WGe2N4 homobilayer, layers parallel, in the stacking midway between AbBcBbA BcCaCcB and AbBcBbA CaAbAaC, sites lettered from the bottom, anions in capitals by optB86b-vdW (remark: not checked against measurements) => energy relative to AbBcBbA BcCaCcB stacking 15.18 meV per unit cell, interlayer spacing between the facing atomic planes 2.969 Å
parallel bilayer of MoSi2N4 with its upper layer shifted 1/6 of the cell's long diagonal from AbBcBbA AbBcBbA stacking, at -4% biaxial strain, sites lettered from the bottom, anions in capitals, AbBcBbA BcCaCcB is at 1/3 by r2SCAN+rVV10 (remark: not checked against measurements) => energy relative to AbBcBbA BcCaCcB stacking 28.90 meV per unit cell, interlayer spacing between the facing atomic planes 3.198 Å, electrostatic potential step (vacuum above minus below) 17.5 mV